{"formula": "AgAlSe2O8", "sg": "C2/m", "case": "at 4 GPa", "xc": "sX-LDA", "calculated smallest direct gap [eV]": 4.573}